Computed values

Formula	Space group	Case	Theory	Remark	Result
triclinic C$_{5}$H$_{10}$N$_{2}$NiO$_{8}$	P$\bar{1}$	-	r2SCAN+rVV10	-	distance from nickel to the furthest atom in its first coordination sphere 2.097 Å
Fe5Ni6Al	Immm	-0.75% uniaxial strain along [001]	PBEsol	-	distance from nickel to the furthest atom in its first coordination sphere 2.534 Å; average Poisson strain 0.288 %
monoclinic Co-Ni compound CoNi$_{5}$	C2/m	+1% (001) biaxial strain	PBEsol	-	distance from nickel to the furthest atom in its first coordination sphere 2.480 Å; (001) out-of-plane strain -0.578 %
orthorhombic Ni-Cu-Al compound NiCuAl	Imma	-	r²SCAN	-	distance from nickel to the furthest atom in its first coordination sphere 2.415 Å
orthorhombic ordered Hf$_{0.5}$Zr$_{0.5}$Ni$_{4}$As$_{2}$	Cmmm	-	r²SCAN	-	distance from nickel to the furthest atom in its first coordination sphere 2.588 Å
orthorhombic Sr-Ir-Ni compound SrIrNi	Imma	under uniaxial strain of -1.6% in the [100] direction	r²SCAN	-	distance from nickel to the furthest atom in its first coordination sphere 2.701 Å; average Poisson strain 0.638 %
orthorhombic Ni-Pd-In compound NiPdIn$_{2}$	Pmm2	+1% (001) biaxial strain	r²SCAN	-	distance from nickel to the furthest atom in its first coordination sphere 3.246 Å; (001) out-of-plane strain -1.042 %
orthorhombic Nb-Cr-Ni compound Nb$_{6}$Cr$_{5}$Ni	Immm	under uniaxial strain of -2.4% in the [001] direction	r²SCAN	-	distance from nickel to the furthest atom in its first coordination sphere 2.723 Å; average Poisson strain 0.981 %
tetragonal Fe-Co-Pt-Ni compound Fe$_{6}$CoPt$_{2}$Ni	P4mm	-	r²SCAN	doubtful	distance from nickel to the furthest atom in its first coordination sphere 2.967 Å
orthorhombic ruthenium cobalt nickel silicide Ru$_{2}$CoNiSi$_{4}$	Cmmm	+1.5% (010) biaxial strain	r²SCAN	-	distance from nickel to the furthest atom in its first coordination sphere 2.493 Å; (010) out-of-plane strain -1.950 %
MnPt2Ni3	Pmmm	at 4 GPa	PBEsol	-	distance from nickel to the furthest atom in its first coordination sphere 2.708 Å; ΔV/V -1.925 %
orthorhombic ordered NiGe$_{0.5}$Si$_{0.5}$	Pmc2$_{1}$	-	r²SCAN	-	distance from nickel to the furthest atom in its first coordination sphere 2.749 Å
Pt2Mo-type VNi$_{2}$	Immm	+2.4% (001) biaxial strain	r²SCAN	-	distance from nickel to the furthest atom in its first coordination sphere 2.563 Å; (001) out-of-plane strain -1.607 %
monoclinic nickel palladium boride NiPd$_{7}$B$_{4}$	Cm	under uniaxial strain of -2.4% in the [001] direction	r²SCAN	-	distance from nickel to the furthest atom in its first coordination sphere 1.982 Å; average Poisson strain 0.856 %